DFT results

orthorhombic TiCu2Ir (space group Pmm2, #25) by GGA-PBEsol => electronic DOS in a window of about ±0.2 eV centered on the Fermi energy 0.529 states/eV per atom, average v_F 3.556 10⁵ m/s, Hill shear modulus 78.27 GPa, E_Hill 207.2 GPa, direction-averaged Drude plasma frequency 3.971 eV, ρ × λ (directional average) 13.28 10⁻¹⁶ Ω m²
orthorhombic Ir3Zn (space group Cmmm, #65) by LDA (VWN) => electronic DOS in a window of about ±0.2 eV centered on the Fermi energy 0.862 states/eV per atom, average v_F 4.557 10⁵ m/s
tetragonal SnGe4C (space group I-4m2, #119), +0.75% biaxial strain in the (001) plane by MS2 (remark: doubtful: the average over energy may be far from the value at the Fermi level itself, and can even change the other way) => electronic DOS in a window of about ±0.2 eV centered on the Fermi energy 0.177 states/eV per atom
Sc3WO (space group Pm-3m) by SCAN+rVV10 => electronic DOS in a window of about ±0.2 eV centered on the Fermi energy 0.485 states/eV per atom
In3GaPSb3 (space group R3m) by r²SCAN => electronic DOS in a window of about ±0.2 eV centered on the Fermi energy 0.030 states/eV per atom
TaPd2Pt (space group P4/mmm) by r²SCAN => electronic DOS in a window of about ±0.2 eV centered on the Fermi energy 1.357 states/eV per atom, average v_F 2.301 10⁵ m/s
hexagonal TiRuGa (space group P-62m, #189) by GGA-PBEsol => electronic DOS in a window of about ±0.2 eV centered on the Fermi energy 0.379 states/eV per atom, Hill shear modulus 87.87 GPa, E_Hill 229.1 GPa, C11 309.2 GPa, C12 163.3 GPa, C13 139.5 GPa
tetragonal V3Nb5 (space group P4/mmm, #123), on the lattice of V3Mo5 by r2SCAN+rVV10+SOC => electronic DOS in a window of about ±0.2 eV centered on the Fermi energy 1.405 states/eV per atom